| crystal | space group | method | L* (CIELAB colour) | a* | colour coordinate b* | chroma C* |
|---|---|---|---|---|---|---|
| SrCaSn2As2 | P4mm, no. 99 | r2SCAN+rVV10 | 72 | 0.00 | 10 | 10 |
| SrRhO2 | Cmcm, no. 63 | r2SCAN | 58 | 6 | 21 | 22 |
| NiRuP4 | P2/m, no. 10 | r2SCAN | 75 | -1 | -2 | 3 |
| Y4GeSiS2 | I-4m2, no. 119 | r2SCAN | 66 | 1 | 0.00 | 1 |